First-principles data

Compound  Case  Method  Remark  ⁶⁷Zn C_Q [MHz]  Electric field gradient asymmetry parameter
a-InGaZnO$_{4}$ (cooling rate 3 K/ps)  Zn atom (bonded to 4 O; 3.43 Å from the defect) at an O vacancy holding two H (charge +2; as one H on metal and a hydroxyl; the missing O was bonded to 2 In and 1 Zn; nearest metals In at 2.1 Å, Zn at 2.1 Å, In at 2.2 Å, Ga at 2.9 Å and Zn at 3.4 Å)  r2SCAN meta-GGA  such values missed their lab check; a learned potential made the glass  -21.9  0.78